Computed values

CaRbSb (P4/nmm), T/K = 300; r2SCAN+rVV10; percentage ratio of third-order to harmonic forces under classical thermal sampling: 20; four-phonon share of heat-carrying phonon scattering in per cent: 16; coherence contribution to lattice thermal conductivity in percent: 3
chalcopyrite SnCdAs2 (I-42d), T/K = 300; r2SCAN+rVV10; percentage ratio of third-order to harmonic forces under classical thermal sampling: 19; four-phonon share of heat-carrying phonon scattering in per cent: 22; coherence contribution to lattice thermal conductivity in percent: 2
Ru4Sr4O11 (P1), T/K = 300; r2SCAN; percentage ratio of third-order to harmonic forces under classical thermal sampling: 19; four-phonon share of heat-carrying phonon scattering in per cent: 14; coherence contribution to lattice thermal conductivity in percent: 35
Cr2AgSe4 (Fd-3m), T/K = 600; r2SCAN; percentage ratio of third-order to harmonic forces under classical thermal sampling: 29; four-phonon share of heat-carrying phonon scattering in per cent: 16; coherence contribution to lattice thermal conductivity in percent: 9
IrSi3As2 (P1), at 300 K; r2SCAN; percentage ratio of third-order to harmonic forces under classical thermal sampling: 14; four-phonon share of heat-carrying phonon scattering in per cent: 3; coherence contribution to lattice thermal conductivity in percent: 0.00
Al4P6S18 (C2), T/K = 600; r2SCAN+rVV10; percentage ratio of third-order to harmonic forces under classical thermal sampling: 20; four-phonon share of heat-carrying phonon scattering in per cent: 7; coherence contribution to lattice thermal conductivity in percent: 12
IrSb3S6 (P21/m), T/K = 600; r2SCAN+rVV10; percentage ratio of third-order to harmonic forces under classical thermal sampling: 23; four-phonon share of heat-carrying phonon scattering in per cent: 16; coherence contribution to lattice thermal conductivity in percent: 19
NiSr2TeO6 (P21/c), T/K = 600; r2SCAN+U; percentage ratio of third-order to harmonic forces under classical thermal sampling: 21; four-phonon share of heat-carrying phonon scattering in per cent: 28; coherence contribution to lattice thermal conductivity in percent: 40
AlYO2S (P4mm), T/K = 300; r2SCAN; percentage ratio of third-order to harmonic forces under classical thermal sampling: 13; four-phonon share of heat-carrying phonon scattering in per cent: 4; coherence contribution to lattice thermal conductivity in percent: 1
MnPF (P-1), T/K = 300; r2SCAN; percentage ratio of third-order to harmonic forces under classical thermal sampling: 24; four-phonon share of heat-carrying phonon scattering in per cent: 7; coherence contribution to lattice thermal conductivity in percent: 5
NiV2O10P2 (P21/c), T/K = 600; r2SCAN+U; percentage ratio of third-order to harmonic forces under classical thermal sampling: 19; four-phonon share of heat-carrying phonon scattering in per cent: 21; coherence contribution to lattice thermal conductivity in percent: 29
Al2GaP3 (Cc), T/K = 600; r2SCAN; percentage ratio of third-order to harmonic forces under classical thermal sampling: 22; four-phonon share of heat-carrying phonon scattering in per cent: 10
NiCa4O6 (R-3c), T/K = 300; r2SCAN+U; percentage ratio of third-order to harmonic forces under classical thermal sampling: 15; four-phonon share of heat-carrying phonon scattering in per cent: 6; coherence contribution to lattice thermal conductivity in percent: 11
Ca2P2S6 (P21/c), T/K = 600; r2SCAN; percentage ratio of third-order to harmonic forces under classical thermal sampling: 23; four-phonon share of heat-carrying phonon scattering in per cent: 22; coherence contribution to lattice thermal conductivity in percent: 36
TaW7 (Im-3m), at 300 K; r2SCAN; percentage ratio of third-order to harmonic forces under classical thermal sampling: 7; four-phonon share of heat-carrying phonon scattering in per cent: 9
MoZrO4 (C2/m), T/K = 300; r2SCAN+U; percentage ratio of third-order to harmonic forces under classical thermal sampling: 14; four-phonon share of heat-carrying phonon scattering in per cent: 5; coherence contribution to lattice thermal conductivity in percent: 2
paramelaconite (Cu4O3), T/K = 300; r2SCAN; percentage ratio of third-order to harmonic forces under classical thermal sampling: 20; four-phonon share of heat-carrying phonon scattering in per cent: 14; coherence contribution to lattice thermal conductivity in percent: 2
HgZnTe2 (R3m), at 300 K; r2SCAN+rVV10; percentage ratio of third-order to harmonic forces under classical thermal sampling: 24; four-phonon share of heat-carrying phonon scattering in per cent: 33; coherence contribution to lattice thermal conductivity in percent: 5
MgB12C2 (Imma), at 600 K; r2SCAN; percentage ratio of third-order to harmonic forces under classical thermal sampling: 16; four-phonon share of heat-carrying phonon scattering in per cent: 10; coherence contribution to lattice thermal conductivity in percent: 7
InBeLa3S7 (P63), T/K = 300; r2SCAN; percentage ratio of third-order to harmonic forces under classical thermal sampling: 19; four-phonon share of heat-carrying phonon scattering in per cent: 5; coherence contribution to lattice thermal conductivity in percent: 14
TaMg2N3 (C2/c), T/K = 300; r2SCAN; percentage ratio of third-order to harmonic forces under classical thermal sampling: 13; four-phonon share of heat-carrying phonon scattering in per cent: 3; coherence contribution to lattice thermal conductivity in percent: 2
BiInBa2O (P21/m), T/K = 300; r2SCAN+rVV10; percentage ratio of third-order to harmonic forces under classical thermal sampling: 23; four-phonon share of heat-carrying phonon scattering in per cent: 8; coherence contribution to lattice thermal conductivity in percent: 3
BaLa2IrO8 (P2/m), T/K = 600; r2SCAN; percentage ratio of third-order to harmonic forces under classical thermal sampling: 23; four-phonon share of heat-carrying phonon scattering in per cent: 15; coherence contribution to lattice thermal conductivity in percent: 22
MnCs3O3 (P-1), T/K = 300; r2SCAN+U; percentage ratio of third-order to harmonic forces under classical thermal sampling: 23; four-phonon share of heat-carrying phonon scattering in per cent: 14; coherence contribution to lattice thermal conductivity in percent: 22
CaCr2O4 (Pnma), at 600 K; r2SCAN+U; percentage ratio of third-order to harmonic forces under classical thermal sampling: 19; four-phonon share of heat-carrying phonon scattering in per cent: 6; coherence contribution to lattice thermal conductivity in percent: 8
PtMg2Ag3O6 (C2/m), T/K = 600; r2SCAN; percentage ratio of third-order to harmonic forces under classical thermal sampling: 23; four-phonon share of heat-carrying phonon scattering in per cent: 22; coherence contribution to lattice thermal conductivity in percent: 4
BaEr2Se4 (Pnma), at 600 K; r2SCAN+rVV10; percentage ratio of third-order to harmonic forces under classical thermal sampling: 26; four-phonon share of heat-carrying phonon scattering in per cent: 9; coherence contribution to lattice thermal conductivity in percent: 15
RhInBa3O6 (R-3c), T/K = 300; r2SCAN; percentage ratio of third-order to harmonic forces under classical thermal sampling: 16; four-phonon share of heat-carrying phonon scattering in per cent: 4; coherence contribution to lattice thermal conductivity in percent: 6
W2Se3S (P-6m2), T/K = 600; r2SCAN+rVV10; percentage ratio of third-order to harmonic forces under classical thermal sampling: 17; four-phonon share of heat-carrying phonon scattering in per cent: 6; coherence contribution to lattice thermal conductivity in percent: 0.00
Bi2DyO4Br (P4/mmm), T/K = 300; r2SCAN; percentage ratio of third-order to harmonic forces under classical thermal sampling: 15; four-phonon share of heat-carrying phonon scattering in per cent: 10; coherence contribution to lattice thermal conductivity in percent: 3
γ-MoCuO4, T/K = 300; r2SCAN; percentage ratio of third-order to harmonic forces under classical thermal sampling: 16; four-phonon share of heat-carrying phonon scattering in per cent: 16; coherence contribution to lattice thermal conductivity in percent: 20
Sr3TeO6 (P21/c), T/K = 600; r2SCAN; percentage ratio of third-order to harmonic forces under classical thermal sampling: 20; four-phonon share of heat-carrying phonon scattering in per cent: 27; coherence contribution to lattice thermal conductivity in percent: 42